Simulation summary

uncovered (111) face of iridium, Cl atom (bonded to 3 Ir of the surface) of the adsorbed product of the step TaCl5 → TaCl4* + Cl*, coverage = 0.98/nm2 by RPBE ΔSCF on r²SCAN+rVV10 geometries (remark: its lab check passed, but had no case like this; the product may have lower forms) => Cl 2p3/2 core-level binding energy relative to E_F (calibrated against one experimental peak) 198.80 eV
initially bare W(110), then modified (added Cl: 4.7 per nm²), recoil ejection of Cl from the surface, kick along the outward normal to the Cl atom, which has 3 Cl-W bonds to the surface and is outermost, 0.85 nm² cell at 0 K, one trajectory after a recoil of 4.457 eV by r²SCAN molecular dynamics => Cl restoring force (t = 10.52 fs) 1.95 eV/Å, Cl restoring force (t = 23.13 fs) 1.81 eV/Å, Cl restoring force (t = 38.07 fs) 1.40 eV/Å, Cl restoring force (t = 52.86 fs) 1.02 eV/Å, Cl restoring force (t = 73.99 fs) 0.56 eV/Å, Cl restoring force (t = 98.76 fs) 0.32 eV/Å
a-Si3N4 slab terminated by NH2 (4.3 nm⁻²) and NH (4.3 nm⁻²), reaction N-H* + MoO2Cl2 → N-MoO2Cl* + HCl at a full inhibitor layer of benzotriazole (bound by benzotriazole + NH2* → C6H4N3* + NH3; 3.4 per nm²), 1.16 nm² supercell by r²SCAN+rVV10 (remark: not checked against measurements; a higher saddle may lie on the way; an unconfirmed saddle; its edge-sharing tetrahedra may be unusually reactive; one patch of a glass that a learned potential made; the slab has a lower form) => transition-state level, with the zero of energy at the separated reactants 0.97 eV, activation energy from the adsorbed state 1.78 eV
amorphous hydrogenated silicon carbonitride (a-SiCN:H) containing 21 at.% hydrogen (Si46N32C26H28 model), reaction Si-C + NH3 → Si-NH2 + H-C of one molecule with one Si-C bond, minimum encountered when sampling such bonds by rev-vdW-DF2 on r²SCAN+rVV10 geometries (remark: the same calculation in r2SCAN+rVV10 missed its lab check on reaction energies; the glass is a bond-switching model; this glass's gap and easiest reactions may be those of defects) => reaction energy relative to the gas-phase molecule and the pristine glass (negative = exothermic) -0.93 eV
bare Co(0001), reaction MoCl5 → MoCl5* (between the inhibitors) at a full inhibitor layer of acetic acid (bound by AcOH → C2H3O2* + ½ H2; 6.8 per nm²), less one molecule per cell,, 1.47 nm² cell by r²SCAN+rVV10 (remark: not checked against measurements; the inhibitors move aside, over an unknown barrier; the top may be a constrained point on the way into the layer) => transition-state level, with the zero of energy at the separated reactants -1.67 eV
an N dangling bond (backed by three Ga) near the interface of SiO2 on the polar faces of Al0.25Ga0.75N, 1.1 Å into the Al0.25Ga0.75N from interface 2, the N face, (000-1), of Al0.25Ga0.75N against SiO2 by HSE (remark: one site in one model; this method missed its lab check) => Fermi-contact term A_iso for N-14, atom of highest spin density, q = 0 36.9 MHz
RhCp(CO)2 adsorbed on Al/Rh-terminated RhAl(110) by r²SCAN+rVV10//rev-vdW-DF2 (remark: the same calculation in rev-vdW-DF2 missed its lab check on binding energies) => ΔG_ads (harmonic approximation, 200 °C, 10 Pa) -1.54 eV, ΔG_ads (harmonic approximation, 300 °C, 10 Pa) -1.24 eV, ΔG_ads (harmonic approximation, 400 °C, 10 Pa) -0.95 eV
amorphous oxide with a metal composition of In:Ga:Zn = 4:2:3, O atom (bonded to 4 Zn at 1.91 to 1.97 Å), non-defective cell, melt-quench realization 2 by r²SCAN with semicore states (remark: such values missed their lab check; a learned potential made the glass) => ¹⁷O QCC (C_Q) -1.75 MHz
homogeneous gas-phase silylation step Ta(CH3)3Cl2 + Si2H6 → Ta(SiH3)(CH3)3Cl + SiH3Cl by transition-state theory with Eckart tunneling on ωB97M-V//ωB97X-D3(BJ) (remark: not checked against measurements) => base-10 logarithm of the limiting high-pressure rate constant k_∞ in cm³ molecule⁻¹ s⁻¹ at 100 °C -40.6, base-10 logarithm of the limiting high-pressure rate constant k_∞ in cm³ molecule⁻¹ s⁻¹ at 200 °C -35.3, base-10 logarithm of the limiting high-pressure rate constant k_∞ in cm³ molecule⁻¹ s⁻¹ at 300 °C -31.8, base-10 logarithm of the limiting high-pressure rate constant k_∞ in cm³ molecule⁻¹ s⁻¹ at 400 °C -29.4
hydroxyl-terminated α-Al2O3(0001) at a bridging OH coverage of 15.3 nm⁻², Al atom (in C2H5Al; bonded to C, and to 3 O of the surface) of the adsorbed product of the step O-H* + O-AlEt2* → (O)2AlEt* + C2H6 (earlier: AlEt3 monomer binds at O-H and loses Et as C2H6), coverage = 0.73/nm2 by r²SCAN ΔSCF on r²SCAN+rVV10 geometries (remark: not checked against measurements; the product may have lower forms) => shift in Al 2p3/2 binding energy from that of Al bonded to 3 C in triethylaluminium vapour -1.61 eV, initial-state part of the Al 2p3/2 shift (relative to Al bonded to 3 C in gaseous AlEt3) -0.90 eV, final-state (screening) part of the Al 2p3/2 shift (relative to Al bonded to 3 C in gaseous AlEt3) -0.71 eV
single-layer NbOI2 with the NbOI2 structure, in a form with no polar shift, on its own relaxed lattice by r²SCAN (remark: not checked against measurements) => energy difference ΔE (this structure minus the polar one) 18.63 meV per 8-atom cell
Ru atom dissolved interstitially in amorphous Pd80Si20, starting positions at the largest voids, after relaxation, mean over sites by r²SCAN (remark: a learned potential made the glass) => net atomic charge of Ru at its resting site from Bader analysis -0.23 e, V_B(Ru), relaxed site 15.7 Å³, μ(Ru) at the equilibrium site 0.2 μB, nearest-neighbor distance of Ru in the relaxed structure 2.34 Å
rock-salt MgO supercell with 2 of its 16 Mg atoms replaced by Be, one quasi-random cell, (001) film at 0% biaxial strain, space group Cm, pseudocubic axes a ≤ b, single domain at 0 K and fixed strain by GGA-PBEsol (remark: not checked against measurements; r2SCAN+rVV10 missed a lab check of how strain shifts anatase's soft mode; r2SCAN+rVV10 misses the rise in permittivity seen in real (Be,Mg)O films) => out-of-plane polarization change ΔP_⊥ under a field of 1 MV/cm applied in the softer sense 0.81 μC/cm2, out-of-plane W_st at 1 MV/cm (softer field polarity) 0.41 J/cm³
α-cristobalite SiO2(101) with 4.9 single silanols per nm², reaction Hf-O-H* + SiH(NMe2)3 → Hf-O-SiH(NMe2)2* + HNMe2 (next cycle's ligand exchange; following O-H* + HfCl4 → O-HfCl3* + HCl and then O-HfCl3* + H2O → O-HfCl2(OH)* + HCl and then O-HfCl2(OH)* + H2O → O-HfCl(OH)2* + HCl and then O-HfCl(OH)2* + H2O → O-Hf(OH)3* + HCl; the grafted Hf is bonded to one O and one OH of the surface), 1.63 nm² cell by r²SCAN+rVV10 (remark: this method missed its lab check on barriers) => activation barrier relative to the adsorbed state 0.53 eV, ΔE‡ measured from the infinitely separated reactants -0.61 eV, reverse barrier height with respect to the products in their adsorbed state 1.16 eV, overall barrier height, largest energy difference between any state and a later, higher one, counting desorption 0.56 eV
reaction TaCp(CO)4* → Ta(CO)4* + (Cp)* on Si-terminated TaSi2(10-12) by RPBE//rev-vdW-DF2 (remark: the surface itself rearranges; DFT didn't follow the whole path) => apparent activation energy relative to the gas-phase reactant 2.14 eV
V_O defect in a stack of a-Al2O3 sandwiched between Pt(111) electrodes, in a-Al2O3, 9.0 Å from the outermost atomic plane of the electrode at interface 2, coordinated by 3 Al, 9.9×10¹³ cm⁻² by HSE (remark: one site in one model; run without spin) => ΔN_Bader of the electrode due to the defect (positive for electrons gained) 1.35, minimum Al–Al separation across the vacancy 3.23 Å
TeF3 + O channel of gas-phase TeOF3 dissociation by B2GP-PLYP-D3(BJ)//ωB97X-D3(BJ) (remark: not checked against measurements) => BDE at 0 K 2.82 eV
gas-phase dissociative electron attachment e⁻ + HfCl3(OMe) → HfCl3 + OCH3⁻ by ωB97M-V//ωB97X-D3(BJ) (remark: not checked against measurements) => thermochemical reaction threshold ΔE(0 K) 3.88 eV
clean Si(001)-2×1 with rebonded SB steps, reaction PH3(g) → PH2* + H* (dissociative adsorption) at two neighbouring rebonded atoms at a step's foot (bare Si and bare Si), 4.73 nm² cell by rev-vdW-DF2//r²SCAN+rVV10 (remark: r2SCAN+rVV10 missed its lab check on barriers; a structure isn't fully relaxed; its electronic state is in doubt; other bonds change too; the steps were kept buckled, though a level form with spins is lower in some methods) => reverse barrier 1.33 eV
H_i in a-In-Ga-Zn-O (In:Ga:Zn = 1:1:2), 162-atom cell, configuration 2, Fermi energy at the conduction band edge, ½H2 reference by HISS (remark: a learned potential made the glass; not checked against measurements) => ΔE_f of the most stable configuration among the sites, q = +1 -0.40 eV, ΔE_f(q = -1) at the lowest-energy site, with q = -1 limited to the hydride -0.20 eV
rutile O2Sn (P4_2/mnm), migration of the Si_Sn–V_Sn pair, path: the lowest for long-range travel along one line, charge -4 by GGA-PBEsol (remark: a rival form or path lies close; not checked against measurements) => migration volume ΔV_m = ∂E_m/∂P 3.7 Å³, strain derivative of the migration barrier for biaxial strain in the (001) plane (tensile positive) -197 meV/%, (∂E_m/∂ε)_min over orientations, uniaxial stress along [100], tension positive -40 meV/%, max. dE_m/dε over orientations (uniaxial stress ∥ [100], tensile ε > 0) -36 meV/%
wurtzite AlN, Ti dopant on an Al site (Ti_Al), uncharged, spin moment 1 μ_B per defect, 1e20 defects per cm³ by HSE06 (partly with r²SCAN force constants) + T-matrix and Boltzmann transport (remark: the same calculation in r2SCAN missed its lab check; leaves out scattering by the defect's spin or reorientation) => average phonon-defect relaxation rate 1/τ at 2 THz, force-constant change only 0.40 ns⁻¹, average phonon-defect relaxation rate 1/τ at 3 THz, force-constant change only 2.2 ns⁻¹, average phonon-defect relaxation rate 1/τ at 4 THz, force-constant change only 9.1 ns⁻¹, average phonon-defect relaxation rate 1/τ at 6 THz, force-constant change only 100 ns⁻¹, average phonon-defect relaxation rate 1/τ at 8 THz, force-constant change only 64 ns⁻¹, average phonon-defect relaxation rate 1/τ at 12 THz, force-constant change only 24 ns⁻¹
pair of neutral Fe and Rb atoms in vacuum, lowest electronic state found, head-on collision, vs. center-of-mass energy by scalar-relativistic ωB97M-V (remark: not checked against measurements) => internuclear separation at closest approach for E = 1000 eV 0.578 Å, internuclear separation at closest approach for E = 3000 eV 0.3999 Å
reaction 3 Ni2Si(s) + Si3H8(g) → 6 NiSi(s) + 4 H2(g) by RPBE//rev-vdW-DF2 (remark: not checked against measurements) => electronic energy of reaction -1.15 eV, Gibbs reaction energy at 200 °C, all gases at 1 bar each -2.53 eV, Gibbs reaction energy at 300 °C, all gases at 1 bar each -2.77 eV, Gibbs reaction energy at 400 °C, all gases at 1 bar each -3.03 eV
the aqueous cleavage of the Si-Ge bond of SiF3-GeH3 (a cluster model of SiGe) by water, 3 further explicit waters, in pure water, associative path by ωB97M-V/SMD//B3LYP-D4 (remark: this method missed its lab check; the change with temperature is unreliable; ωB97M-V's barriers for Ge and SiGe are far above those from measured etch rates) => Gibbs free energy of activation ΔG‡ at 80 °C for the greatest climb from the reactants or any previously reached minimum 84.7 kJ mol⁻¹, log₁₀(k_TST/s⁻¹) per bond (pure H₂O, 80 °C) 0.3, Gibbs free energy of activation ΔG‡ at 160 °C for the greatest climb from the reactants or any previously reached minimum 97.2 kJ mol⁻¹, log₁₀(k_TST/s⁻¹) per bond (pure H₂O, 160 °C) 1.2
SiHCl2 adsorbed on a silicon-terminated C54 TiSi2(111) surface already carrying 4.4 CH3CH(CH3)O per square nanometer, surface cell area 1.36 nm² by rev-vdW-DF2 (remark: the surface itself rearranges; the layer rearranges into a higher form than its reference, and a lower one may exist; an adsorbed state may be short-lived; the layer has a lower arrangement that the search missed; the search may have missed a lower arrangement of the layer) => adsorbate net charge from Bader charge analysis -0.41 e, ΔWF on adsorption 0.39 eV, maximum harmonic vibrational wavenumber of the adsorbate 2201 cm⁻¹
AlH3Cl(a) → AlH3(a) + Cl(a) on IrAl(110)-Al/Ir by r²SCAN+rVV10//rev-vdW-DF2 (remark: the same calculation in rev-vdW-DF2 missed its lab check; a bond is so stretched that an adsorbate may be little more than its pieces) => activation barrier relative to the adsorbed reactant 0.72 eV
underdense amorphous InGaZnO4 of density 4.75 g/cm³, O atom (bonded to 2 In, 1 Ga and 1 Zn; 2.84 Å from the defect) at an O vacancy (charge 0; the missing O was bonded to 2 Ga and 1 Zn; nearest metals Ga at 2.1 Å, Ga at 2.4 Å, Zn at 2.6 Å, In at 3.6 Å and In at 3.6 Å) by r²SCAN (remark: not checked against measurements; a learned potential made the glass; with the core hole its sign may differ) => initial-state O 1s core-level shift (CLS) from the mean O binding energy in the defect-free film 0.27 eV, initial-state ΔBE(O 1s) vs. the same atom without the defect 0.09 eV
gaseous SnCl2(NEtMe), name: dichloro(ethylmethylamido)tin by PBE0-D3(BJ)//ωB97X-D3(BJ) (remark: not checked against measurements; the ion is at best metastable) => adiabatic ionisation potential (AIP) 7.92 eV
the gas-phase dissociative electron attachment e⁻ + YCl3(NCMe) → YCl2(NCMe) + Cl⁻, NCMe: acetonitrile by r²SCAN-D4//ωB97X-D3(BJ) (remark: not checked against measurements) => thermochemical reaction threshold ΔE(0 K) 1.45 eV
gaseous InCl2(OH2), name: aquadichloroindium by ωB97X-D3(BJ) => Hirshfeld atomic charge of In 0.45 e, Hirshfeld charge per Cl atom -0.30 e, Hirshfeld charge on the aqua ligand 0.17 e, net Hirshfeld spin population at the In site 0.71, Hirshfeld spin population on each Cl atom 0.13, Hirshfeld spin population on the aqua ligand 0.02
the aqueous equilibrium [Pt(H2O)4]²⁺ + SO4²⁻ ⇌ [Pt(SO4)(H2O)3] + H2O, ligand, in any protonation state: sulfate by ωB97M-V/SMD//B3LYP-D4 with no outer waters (remark: this method missed its lab check; the method's mean absolute error on like measurements is 8.1 log units) => binding constant expressed as log10 K at 25 °C 15.4, ΔG° of reaction at 25 °C -88.0 kJ mol⁻¹